First-principles data

compound; system; theory; remark; result
H2O* dissociation to OH* + H* on Cl/Mo(321) with 7.2 Cl atoms/nm²; supercell area of 1.11 nm²; harmonic transition-state theory on r2SCAN+rVV10//rev-vdW-DF2; the same calculation in rev-vdW-DF2 missed its lab check on clean surfaces' barriers; "log10 of the forward rate constant in s⁻¹ at 200 °C 10.8; log10 of the forward rate constant in s⁻¹ at 300 °C 11.1; log10 of the forward rate constant in s⁻¹ at 400 °C 11.3; log10 of the reverse rate constant in s⁻¹ at 300 °C, per site at unit coverages -1.6"
HF(ads) → F(ads) + H(ads) on RuAl(100) (Al termination) with 14.9 F nm⁻² preadsorbed; supercell area of 1.07 nm²; harmonic transition-state theory on r2SCAN+rVV10//rev-vdW-DF2; "the same calculation in rev-vdW-DF2 missed its lab check on clean surfaces' barriers; the surface itself rearranges; the layer rearranges into a higher form than its reference, and a lower one may exist"; "log10 of the forward rate constant in s⁻¹ at 200 °C 6.3; log10 of the forward rate constant in s⁻¹ at 300 °C 7.2; log10 of the forward rate constant in s⁻¹ at 400 °C 7.8; log10 of the reverse rate constant in s⁻¹ at 300 °C, per site at unit coverages -2.2; log₁₀ of the reaction probability per gas-surface collision at 300 °C, without blocking by the layer -4.3"